Simulation summary

- CuAl2-type AgIn2, (101) slab, thickness t = 4.3 Å: DFT (PBEsol) ⟨dNN⟩ 2.835 Å, film thickness measured between the outermost atomic centers 3.080 Å, smallest interatomic separation 2.822 Å
- FeSb2 (iron diantimonide), thin (010)-oriented layer, thickness ≈ 13 Å, As substituted for the outermost Sb: DFT (PBE) magnetic moment 0.32 μ_B/atom
- triclinic GeCSi4 in P-1, (110) slab, thickness t = 9.2 Å: DFT (PBE) surface formation energy 1.83 J m-2
- monoclinic PbCd4S5 in C2/m, (010) slab, thickness t = 5.8 Å: MACE-MPA-0 (machine-learned potential) surface formation energy 0.51 J m-2
- 2H-aluminum phosphide: DFT (r2SCAN) volume 20.6 Å³/atom
- monoclinic Al5P3Sb2 in Cm: DFT (PBEsol) harmonic mean of the directional hole effective masses 0.304 m₀
- monoclinic HfSnGeSi3N8 in Pm: DFT (PBEsol) me* 0.37 m₀
- rhombohedral ZnGeN2 (zinc germanium nitride) in R3m, (11-20) slab, thickness t = 6.4 Å: r²SCANh calculated band-gap energy 1.56 eV; vs measured: bulk ZnGeN2 (Pna21): band gap = 3.3 eV (approximate value)
- Mo3SSe5 in Cm, sheet, 1 layer: optB88-vdW (remark: doubtful) EA 3.78 eV
- rhombohedral MgCdAlIn3S8 in R3m: LAK (remark: doubtful: it includes the strain energy of another functional's geometry) MgCdIn4S8–MgCdAl4S8 mixing energy (F-43m endmembers as reference) 16.89 meV/atom
- orthorhombic Ti2Ni2GeSi in Pmn21: revPBE electronic density of states near the Fermi level (within about 0.4 eV) 0.528 states/eV per atom
- monoclinic NaLiNb2Br12 in Pc, 2D sheet, thickness 1 layer: HSE06@PBE IP 7.45 eV